Calculated properties

PBEsol run on Zn4CuMg5 (No. 123), neutral Zn_Mg (site 3 of 3), periodic cell with 40 atoms finished: near-Fermi-level density of states (DOS, window half-width ≈ 0.4 eV) = 0.301 states/eV per atom
SevenNet-l3i5 (machine-learned potential) run on Sn2NiCu2Au (No. 12) finished: bulk modulus K = 105 GPa
N12 run on Ga2AuRhSr (No. 67), Co_Rh, substitution level 1/6 finished: near-Fermi-level density of states (DOS, window half-width ≈ 0.4 eV) = 0.429 states/eV per atom
HSEsol run on AlAg3 (No. 15), (001) face, d_slab = 9.4 Å (remark: doubtful) finished: near-Fermi-level density of states (DOS, window half-width ≈ 0.2 eV) = 0.266 states/eV per atom
PBEsol run on Ru2ZrSi2 (No. 139) finished: near-Fermi-level density of states (DOS, window half-width ≈ 0.4 eV) = 0.461 states/eV per atom, polycrystalline shear modulus in the Voigt-Reuss-Hill approximation = 84.22 GPa, E_Hill = 222.0 GPa, c11 = 306.4 GPa, c12 = 150.6 GPa, c13 = 150.6 GPa
PET-OMat-S (machine-learned potential) run on ZrMgN2 (No. 62) finished: V/N = 13.5 Å³ per atom
MACE-MPA-0 (machine-learned potential) run on BiLa2Te (No. 166) finished: polycrystalline shear modulus in the Voigt-Reuss-Hill approximation = 24.03 GPa, E_Hill = 61.96 GPa, c11 = 81.07 GPa, c12 = 27.48 GPa, c13 = 39.93 GPa, c33 = 64.26 GPa
SG4 run on BiIn2Te (No. 63) finished: near-Fermi-level density of states (DOS, window half-width ≈ 0.2 eV) = 0.324 states/eV per atom